First-principles data

Formula  Space group  Functional  Result
intermetallic Sm$_{3}$Ni$_{6}$Ga$_{2}$  No. 229  r²SCAN  unscreened plasma frequency 2.07 eV; v$_{F}$,rms 1.89 ×10⁵ m/s; ρλ 24.1 ×10⁻¹⁶ Ω m²
tantalum nickel selenide (TaNiSe$_{5}$)  No. 63  r2SCAN+rVV10  unscreened plasma frequency 3.05 eV; v$_{F}$,rms 5.97 ×10⁵ m/s; ρλ 33.9 ×10⁻¹⁶ Ω m²; minimum unscreened plasma frequency 0.80 eV; ω$_{p}$,max 4.46 eV; ρλ product along the best axis 17.2 ×10⁻¹⁶ Ω m²
strontium rhodium zinc germanide (SrRhZnGe$_{2}$)  No. 119  r²SCAN  unscreened plasma frequency 4.69 eV; v$_{F}$,rms 5.60 ×10⁵ m/s; ρλ 13.2 ×10⁻¹⁶ Ω m²; minimum unscreened plasma frequency 4.62 eV; ω$_{p}$,max 4.72 eV; ρλ product along the best axis 12.2 ×10⁻¹⁶ Ω m²
intermetallic HfNiPdIn  No. 216  r²SCAN  unscreened plasma frequency 4.53 eV; v$_{F}$,rms 4.58 ×10⁵ m/s; ρλ 11.4 ×10⁻¹⁶ Ω m²
intermetallic NiCu$_{5}$Zn$_{6}$  No. 71  r²SCAN  unscreened plasma frequency 7.91 eV; v$_{F}$,rms 10.3 ×10⁵ m/s; ρλ 8.33 ×10⁻¹⁶ Ω m²; minimum unscreened plasma frequency 7.41 eV; ω$_{p}$,max 8.19 eV; ρλ product along the best axis 7.78 ×10⁻¹⁶ Ω m²
intermetallic Pd$_{3}$Ga$_{2}$  No. 166  r²SCAN  unscreened plasma frequency 6.21 eV; v$_{F}$,rms 10.9 ×10⁵ m/s; ρλ 14.1 ×10⁻¹⁶ Ω m²; minimum unscreened plasma frequency 4.57 eV; ω$_{p}$,max 6.89 eV; ρλ product along the best axis 11.7 ×10⁻¹⁶ Ω m²
intermetallic Ba$_{2}$Pd$_{4}$In$_{3}$Bi  No. 115  r²SCAN  unscreened plasma frequency 3.79 eV; v$_{F}$,rms 5.79 ×10⁵ m/s; ρλ 20.6 ×10⁻¹⁶ Ω m²; minimum unscreened plasma frequency 2.18 eV; ω$_{p}$,max 4.37 eV; ρλ product along the best axis 15.4 ×10⁻¹⁶ Ω m²
intermetallic TiV$_{6}$Mn$_{2}$  No. 12  r²SCAN  unscreened plasma frequency 4.46 eV; v$_{F}$,rms 3.29 ×10⁵ m/s; ρλ 8.82 ×10⁻¹⁶ Ω m²; minimum unscreened plasma frequency 3.51 eV; ω$_{p}$,max 5.63 eV; ρλ product along the best axis 5.59 ×10⁻¹⁶ Ω m²
intermetallic ZrPd$_{2}$Zn$_{2}$  No. 12  r²SCAN  unscreened plasma frequency 4.36 eV; v$_{F}$,rms 5.16 ×10⁵ m/s; ρλ 14.4 ×10⁻¹⁶ Ω m²; minimum unscreened plasma frequency 3.64 eV; ω$_{p}$,max 5.02 eV; ρλ product along the best axis 10.8 ×10⁻¹⁶ Ω m²
intermetallic Cu$_{9}$Ag  No. 47  r²SCAN  unscreened plasma frequency 8.46 eV; v$_{F}$,rms 10.9 ×10⁵ m/s; ρλ 7.64 ×10⁻¹⁶ Ω m²; minimum unscreened plasma frequency 8.26 eV; ω$_{p}$,max 8.77 eV; ρλ product along the best axis 7.18 ×10⁻¹⁶ Ω m²
intermetallic Y$_{4}$RuAl  No. 15  r²SCAN  unscreened plasma frequency 2.13 eV; v$_{F}$,rms 2.30 ×10⁵ m/s; ρλ 26.8 ×10⁻¹⁶ Ω m²; minimum unscreened plasma frequency 1.66 eV; ω$_{p}$,max 2.35 eV; ρλ product along the best axis 21.8 ×10⁻¹⁶ Ω m²
intermetallic Li$_{3}$MgHg$_{2}$  No. 164  r²SCAN  unscreened plasma frequency 6.28 eV; v$_{F}$,rms 9.59 ×10⁵ m/s; ρλ 12.4 ×10⁻¹⁶ Ω m²; minimum unscreened plasma frequency 5.17 eV; ω$_{p}$,max 6.77 eV; ρλ product along the best axis 11.0 ×10⁻¹⁶ Ω m²